Computed values

* MoNi, slab model of the (101) surface, about 11 Å thick ({111} on the underlying cubic axes), with Pt for the outermost Ni: PBE density of states within about 0.2 eV of the Fermi level 1.048 states/eV per atom
* TiTaW2(010) slab (space group #35), 6.8 Å film: LDA density of states within about 0.2 eV of the Fermi level 1.227 states/eV per atom
* L12 CeAl3(111) slab, 5.0 Å film: r²SCAN (remark: doubtful) density of states within about 0.2 eV of the Fermi level 2.317 states/eV per atom
* Tl2VCS (space group P-6m2), (11-20) surface, 5.2 Å film: PBEsol density of states within about 0.2 eV of the Fermi level 0.571 states/eV per atom, spin polarisation near the Fermi level 93.64 %, largest spin moment on one atom 0.723 μB
* IrPd3(10-10) slab (space group #164), 7.0 Å film: LDA density of states within about 0.2 eV of the Fermi level 1.710 states/eV per atom
* MoRu (space group P-6m2), (11-20) surface, 4.1 Å film: revPBE density of states within about 0.2 eV of the Fermi level 1.305 states/eV per atom
* SiO2, slab model of the (100) surface, about 8 Å thick, with Se for the outermost O: PBEsol density of states within about 0.2 eV of the Fermi level 0.083 states/eV per atom
* hexagonal close-packed La: r²SCAN+D3(BJ) density of states within about 0.2 eV of the Fermi level 1.865 states/eV per atom, mean Fermi velocity 3.610 10⁵ m/s